{"compound": "hexagonal PbZnS2", "space_group": "#187", "method": "rev-vdW-DF2", "average volume per atom [Å³/atom]": 27.8}